Calculations on Mg2IrZnO6 (space group R3) (+3% [11-20]/[0001] shear strain) with optB88-vdW yield a DOS near E_F (about ±0.2 eV) of 0.709 states/eV per atom. Calculations on PtSi2 (space group Pnnm) (in the unit cell of PtGe2) with LDA yield a DOS near E_F (about ±0.2 eV) of 0.387 states/eV per atom. Calculations on CaLa2RhO6 (space group R-3) (-1.5% biaxial strain in the (0001) plane) with OFR2 (remark: doubtful: the average over energy may be far from the value at the Fermi level itself, and can even change the other way) yield a DOS near E_F (about ±0.2 eV) of 0.521 states/eV per atom. With r2SCAN, we obtain for VTiTaGe3 (space group Imm2) (5 GPa) a DOS near E_F (about ±0.2 eV) of 0.710 states/eV per atom. Calculations on Rb2ScRuO6 (space group Fm-3m) (in the unit cell of K2ScRuO6) with PBEsol yield a DOS near E_F (about ±0.2 eV) of 0.385 states/eV per atom, a polycrystalline shear modulus in the Voigt-Reuss-Hill approximation of 93.43 GPa, an E_VRH of 236.0 GPa, a c11 of 319.7 GPa, a c12 of 89.16 GPa and a c44 of 81.17 GPa. Calculations on CoGe2 (space group P42/mnm) (+2% biaxial strain parallel to (001)) with AM05 yield a DOS near E_F (about ±0.2 eV) of 0.589 states/eV per atom, a strain energy per atom of 8.134 meV atom⁻¹ and a mean in-plane stress σ_∥ (positive = tensile) of 3.929 GPa. Calculations on CoNi6Sb (space group P4/mmm) (-0.5% biaxial strain parallel to (110)) with GAM yield a DOS near E_F (about ±0.2 eV) of 1.279 states/eV per atom, a DOS spin polarization near E_F of -75.06 % and a max. atomic spin moment m_s of 2.051 μB. With r2SCAN+rVV10, we obtain for SnSTe (space group P-6m2) a DOS near E_F (about ±0.2 eV) of 0.379 states/eV per atom. With r2SCAN+rVV10, we obtain for Rb2NbBr2I4 (space group I4/mmm) (remark: doubtful: a missing or small moment may come from starting with too little spin, or none) a DOS near E_F (about ±0.2 eV) of 0.922 states/eV per atom. Calculations on Cr2PdTe6 (space group P-31m) (2 GPa) with r2SCAN yield a DOS near E_F (about ±0.2 eV) of 0.358 states/eV per atom, a DOS spin polarization near E_F of 27.19 % and a max. atomic spin moment m_s of 2.721 μB. Calculations on Mo2AlN (space group P63/mmc) (in the unit cell of Mo2CrN) with vdW-DF-cx yield a DOS near E_F (about ±0.2 eV) of 0.884 states/eV per atom. With HSE12+SOC, we obtain for VNb3C2N2 (space group P3m1) a DOS near E_F (about ±0.2 eV) of 0.405 states/eV per atom. With LDA, we obtain for CsCl-type FeSi a DOS near E_F (about ±0.2 eV) of 0.344 states/eV per atom and a Fermi velocity averaged over the Fermi surface of 1.891 10⁵ m/s. Calculations on Ru2PtAl3 (space group P4/mmm) (5 GPa) with r2SCAN yield a DOS near E_F (about ±0.2 eV) of 0.416 states/eV per atom. Calculations on ScPtAu2 (space group P4/mmm) (in the unit cell of ScPtPd2) with MN12-SX yield a DOS near E_F (about ±0.2 eV) of 0.476 states/eV per atom and a Fermi velocity averaged over the Fermi surface of 4.852 10⁵ m/s. With PBEsol, we obtain for HfTiV2N4 (space group Pmm2) (uniaxially strained by +0.8% along [001]) a DOS near E_F (about ±0.2 eV) of 0.608 states/eV per atom, a strain energy per atom of 0.739 meV atom⁻¹ and an axial stress under uniaxial loading (tensile positive) of 3.301 GPa.